{"compound": "K2PtAs2Se6", "space_group": "P-3", "method": "evGW0", "calculated electronic band gap [eV]": 1.63}
{"compound": "PbAl2Ge2O8", "space_group": "P2_1/c", "method": "r²SCAN+rVV10", "weighted surface energy of the Wulff shape [J/m2]": 1.14, "dominant facet family's share of the equilibrium crystal shape (ECS) area [%]": 21, "equilibrium morphology flatness": 1.23, "particle elongation (Gibbs–Wulff construction)": 1, "Wadell sphericity of the Wulff polyhedron": 0.918, "nanoparticle formation energy (size 5 nm) [eV/atom]": -2.215}
{"compound": "Na2UO4", "space_group": "Pbam", "method": "r²SCAN", "shear modulus [GPa]": 37, "Young's modulus of elasticity [GPa]": 93}
{"compound": "Nd3Au3Bi4", "space_group": "I-43d", "system": "(110) face", "method": "r²SCAN+rVV10", "E_surf [J/m2]": 1.09}
{"compound": "B20 CoSi", "method": "DFT-LDA", "volume per atom [Å³ per atom]": 10.3}
{"compound": "GdGa", "space_group": "Cmcm", "system": "(010) surface", "method": "r²SCAN", "work function φ [eV]": 2.83}
{"compound": "Au5Ga2", "space_group": "C2/c", "method": "r²SCAN", "remark": "with spin-orbit coupling", "energy above the convex hull of competing phases [meV atom⁻¹]": 33}
{"compound": "seligmannite (PbCuAsS3)", "system": "(001) face", "method": "r²SCAN+rVV10", "E_surf [J/m2]": 0.48}
{"compound": "YMoN3", "space_group": "C2/c", "method": "r²SCAN", "shear modulus [GPa]": 43, "Young's modulus of elasticity [GPa]": 105}
{"compound": "Ti2TaSn", "space_group": "Cmcm", "method": "r²SCAN", "calculated electronic band gap [eV]": 0.00}
{"compound": "Ca3(PO4)2", "space_group": "R-3m", "method": "G0W0@r²SCAN", "calculated E_g^G₀W₀ [eV]": 9.00}
{"compound": "Sc4Hf12N15F", "space_group": "Im-3m", "system": "no spin", "method": "r²SCAN", "ΔE_f [eV/atom]": -1.96}
{"compound": "Ag2HgSiTe4", "space_group": "I-42m", "system": "(102) face", "method": "r²SCAN+rVV10", "E_surf [J/m2]": 0.37}
{"compound": "Sc3RhO6", "space_group": "R-3", "system": "Ca incorporated on the Sc sublattice (CaSc)", "method": "r²SCAN, against HSE06's band edges", "acceptor level above the VBM [eV]": 0.85, "depth ΔE of the deepest defect level from the closer of E_c and E_v [eV]": 0.85}
{"compound": "YbAu2In", "space_group": "Fm-3m", "method": "r²SCAN+rVV10", "shear modulus [GPa]": 23, "Young's modulus of elasticity [GPa]": 63}
{"compound": "Mo32TeS63", "space_group": "P3m1", "method": "r²SCAN+rVV10", "net magnetic moment μ [μB/atom]": 0.00}
{"compound": "MnFeCo6", "space_group": "Amm2", "method": "r²SCAN+rVV10", "shear modulus [GPa]": 110, "Young's modulus of elasticity [GPa]": 278}
{"compound": "LuBi3O6", "space_group": "R-3", "system": "interstitial H atom (H_i)", "method": "the study of a defect (r²SCAN, against HSE06's band edges)", "defect formation enthalpy at mid-gap E_F under the growth conditions most favourable to the defect [eV]": 0.21}
{"compound": "Tl2Sr3O6", "space_group": "Pbam", "method": "r²SCAN", "ΔE_f [eV/atom]": -2.03}
{"compound": "VCu2", "space_group": "Cmme", "system": "(001) surface", "method": "r²SCAN", "E_surf [J/m2]": 1.58}
{"compound": "SrCd3O4", "space_group": "Cmmm", "method": "HSE", "N_v*K* (electrons, HSE06)": 1, "m_e* (HSE06, lightest direction) [m_0]": 0.21, "HSE06 conduction-band effective mass in the heavy-mass direction [m_0]": 0.21, "assured HSE06 conduction-band complexity factor": 1, "assured DOS mass m_d* for electrons from HSE06 [m_0]": 0.20, "min[E_CB2(k) − E_CB1(k)] for k near the CBM (HSE06, up to 5 eV) [eV]": 4.62}
{"compound": "Sb2OF8", "space_group": "P2/c", "method": "r²SCAN+rVV10", "volume per atom [Å³ per atom]": 13.7}
{"compound": "NiPd4Al", "space_group": "Cmmm", "method": "r²SCAN", "ΔE_f [eV/atom]": -0.44}
{"compound": "ordered Cd0.2Zn0.8Te", "space_group": "I-4", "method": "r²SCAN+rVV10", "net magnetic moment μ [μB/atom]": 0.00}
{"compound": "Ti3GeO8", "space_group": "Cmmm", "system": "(100) face, slab: large", "method": "the study of adsorption in HSE06 (starting from r²SCAN's structures)", "CO adsorption energy (HSE06) [eV]": -0.42}
{"compound": "Ba2GdCu3O7", "space_group": "Pmmm", "method": "r²SCAN+U", "maximum local moment m_max [μ_B]": 6.89, "saturation magnetic polarisation J_s [T]": 0.00, "abs(P(E_F)) [%]": 0.00, "energy of the lowest non-ferromagnetic order relative to the ferromagnetic state [meV per magnetic atom]": -47, "observed": "ordered moment = 7.4 μB (for Gd, neutron diffraction)"}
{"compound": "Zn2TeSe", "space_group": "I-42d", "method": "r²SCAN+rVV10", "net magnetic moment μ [μB/atom]": 0.00}
{"compound": "Hf3Ge2", "space_group": "P4/mbm", "system": "(211) face", "method": "r²SCAN", "E_surf [J/m2]": 1.87}
{"compound": "Gd3LuTa12O36", "space_group": "Cm", "system": "(130) face", "method": "r²SCAN", "E_surf [J/m2]": 1.39}
{"compound": "CaPbO3", "space_group": "Pnma", "method": "HSE", "volume per atom [Å³ per atom]": 13.5}
{"compound": "La3Pt4Al7", "space_group": "C2/m", "system": "(112) face", "method": "r²SCAN+rVV10", "work function φ [eV]": 3.71}
{"compound": "FeSi-type ZrSb", "method": "r²SCAN", "volume per atom [Å³ per atom]": 22.8}